PdBr2 in #58, temperature: 600; a constant relaxation time in r2SCAN with spin-orbit coupling; S (undoped, T = 600 K): -110 μV K⁻¹
Pm2GeBr2 in #166; a constant relaxation time in r2SCAN with spin-orbit coupling; S (undoped, T = 600 K): -221 μV K⁻¹; S (n-type, 10²⁰ cm⁻³, 600 K, constant τ): -231 μV K⁻¹; constant-relaxation-time thermoelectric power for 10²⁰ holes/cm³ at 600 K: 219 μV K⁻¹
Li2CeP2 in P-3m1, temperature: 600; a constant relaxation time in r2SCAN with spin-orbit coupling; S (undoped, T = 600 K): 790 μV K⁻¹
Ti2CO2 in R-3m, temperature: 600; a constant relaxation time in r2SCAN with spin-orbit coupling; S (undoped, T = 600 K): 245 μV K⁻¹
alpha-PdCl2, temperature: 600; a constant relaxation time in r2SCAN with spin-orbit coupling; S (undoped, T = 600 K): -54 μV K⁻¹
InGeTe in #166, temperature: 600; a constant relaxation time in r2SCAN with spin-orbit coupling; S (undoped, T = 600 K): -20 μV K⁻¹
ThCu2P2 in P-3m1; a constant relaxation time in r2SCAN with spin-orbit coupling; S (undoped, T = 600 K): -70 μV K⁻¹; CRTA Seebeck coefficient α at an n-type doping level of 10²¹ cm⁻³ and 600 K: -58 μV K⁻¹; thermoelectric power for 10²¹ holes/cm³ at 600 K assuming a constant relaxation time: 104 μV K⁻¹
tetradymite-type Sb2Te2Se, temperature: 600; a constant relaxation time in r2SCAN with spin-orbit coupling; S (undoped, T = 600 K): 68 μV K⁻¹